Computed values

| compound | case | method | remark | result |
|---|---|---|---|---|
| IrO(CH2CHCHCH2)* dissociation to Ir(CH2CHCHCH2)* + O* at the (211) surface of iridium | - | harmonic transition-state theory on r²SCAN+rVV10//rev-vdW-DF2 | the same calculation in rev-vdW-DF2 missed its lab check on barriers; the barrier may be far too high, as the path may not begin at the reactant's lowest pose | log10 of the forward rate constant in s⁻¹ (200 °C) 5.8; log10 of the forward rate constant in s⁻¹ (300 °C) 7.1; log10 of the forward rate constant in s⁻¹ (400 °C) 8.0; log10 of the backward rate constant in s⁻¹ (300 °C, per site at unit coverages) 0.3 |
| pseudomorphic V on Hf(0001) | 2 monolayers | r²SCAN+rVV10 | the slab's magnetism may be an artefact | work function 3.50 eV; shortest distance from the first layer to substrate Hf 2.86 Å; magnitude of the top layer's Hirshfeld spin moment per atom 2.34 μB; top layer's d-band centre relative to the Fermi level 1.02 eV |
| the reaction Co(acac)2* → Co(acac)* + acac* on Co(0001) | acac: acetylacetonate | harmonic transition-state theory on rev-vdW-DF2 | this method missed its lab check on barriers; it probably has a faster way to split; only an estimate, as no saddle converged | log10 of the forward rate constant in s⁻¹ (200 °C) 0.1; log10 of the forward rate constant in s⁻¹ (300 °C) 2.2; log10 of the forward rate constant in s⁻¹ (400 °C) 3.7; log10 of the backward rate constant in s⁻¹ (300 °C, per site at unit coverages) 2.4; log10 of the reaction probability per collision from the gas (300 °C) 0.0 |
| adsorbed layer of atomic carbon on TiSi2(131) (C54 phase, Si/Ti-terminated, cell axes a < b < c) | slab cell with a surface area of 1.11 nm² | optB88-vdW//rev-vdW-DF2 | not checked against measurements; the surface itself rearranges; may be far too high, as forms that rebuild the surface were set aside | mean formation energy per adsorbate (10.0 per nm², against CH4(g) and H2(g)) 1.84 eV |